Simulation summary

With r2SCAN+U, we obtain for CdNi12O6(OH)10F4 (space group C2/m) (remark: the magnetic order is undecided) a largest atomic moment of 1.70 μB, a magnetisation of 0.24 T and a lead of parallel spins over the best other order of -51 meV per magnetic atom.
With r2SCAN meta-GGA, we obtain for ruthenium silicide (RuSi₆₄) (space group P-43m, no. 215) a largest atomic moment of 0.92 μB, a magnetisation of 0.00 T and a lead of parallel spins over the best other order of -11 meV per magnetic atom.